Calculations on fcc Rh Σ7 (321)[-111] symmetrical tilt boundary containing B (one impurity atom per 0.81 nm²) with DFT (r2SCAN) (remark: not checked against measurements; the host has moments that may be an artifact) yield an interstitial free-surface segregation energy relative to bulk Rh, solute left where the cleavage places it (negative when bound) of -0.78 eV.